When Sb on Sn's site beside a vacancy of S in free-standing monolayer 1T-SnS2 is calculated with HSE06 hybrid DFT (remark: such values missed their lab check), the (0/+1) level relative to the valence band maximum is 1.89 eV, the (0/+1) level's depth below the conduction band minimum is 0.63 eV, the (+1/0) charge transition level relative to the vacuum level is -5.55 eV, the (−1/0) level relative to the valence band maximum is 2.12 eV, the (−1/0) level's depth below the conduction band minimum is 0.40 eV and the (0/-1) charge transition level relative to the vacuum level is -5.32 eV.

We ran r²SCAN+rVV10//rev-vdW-DF2 on the reaction Al(CH2CHCH2)(N(CH3)2)2* → Al(CH2CHCH2)(N(CH3)2)* + N(CH3)2* on Al/Co-terminated CoAl(110) (remark: this method puts whole depositions too far uphill; the program warned about an electronic state; the slab's lower magnetic state isn't used) and found that its ΔE_rxn (species adsorbed separately) is -0.08 eV.

When interstitial Cu in HfZrO4 (No. 4) (ordered phase of the alloy) is calculated with HSE06 hybrid DFT (remark: this charge state isn't settled), the distance between Cu and its nearest neighbor O in the -2 charge state is 2.04 Å and the distance between Cu and its nearest neighbor O in the -3 charge state is 2.02 Å.

We ran r²SCAN+rVV10 on a C atom (bonded to 3 F and C) of intact adsorbed CF3COOH on bare (001) surface of C54-TiSi2 (at a coverage of 0.64/nm²) (remark: the thin slab distorts; the surface is metastable, as it has a lower form) and found that its C-F bond length (min) is 1.34 Å, its longest C–F bond length is 1.35 Å, its carbon–carbon bond length is 1.52 Å and its z − z(top heavy atom of the adsorbate-free surface) is 3.0 Å.

When an O atom (neighbours Ga at 1.96 Å (which has 4 O), In at 2.21 Å (5 O), In at 2.21 Å (5 O), In at 2.23 Å (6 O)) in amorphous InGaZnO4 with a low mass density of 5.53 g cm⁻³ (quenched sample no. 8, free of defects) is calculated with HSE06 ΔSCF on r²SCAN geometries (remark: not checked against measurements; a learned potential made the glass), the XPS chemical shift ΔE_b of the O 1s level relative to its mean in the defect-free film is 0.43 eV.

We ran r²SCAN+rVV10 on lanthanum–aluminum co-doped tetragonal Hf0.5Zr0.5O2 (P42/nmc), on 6.25% and 6.25% of cation sites respectively, with 3.12% of O sites vacant as compensation (no applied stress, one SQS realization with cell contents Hf14Zr14La2Al2O62) (remark: the tetragonal cell is distorted, and is tetragonal only on average) and found that its Born effective charge Z* of La (average) is 4.25 e, its Born effective charge Z* of Hf (average) is 5.19 e, its Born effective charge Z* of Zr (average) is 5.29 e, its Born effective charge Z* of Al (average) is 3.06 e and its Born effective charge Z* of O (average) is -2.60 e.

We ran RPBE on r²SCAN+rVV10 geometries on one Ti atom on free-standing pristine graphene (remark: the same calculation in r2SCAN+rVV10 missed its lab check) and found that its E_sheet + E_free atom − E_sheet+atom at the most stable site is 1.13 eV and its transition-state energy for penetration relative to the free atom is 4.95 eV.

When SnMe4 adsorbed on α-cristobalite SiO2(101) with 4.9 single silanols per nm² (adsorbed without dissociation, 0.61/nm²) is calculated with ωB97M-V//r²SCAN+rVV10 (remark: the same calculation in r2SCAN+rVV10 missed its lab check), the adsorbate binding energy E_b (more negative = stronger binding) is -0.51 eV.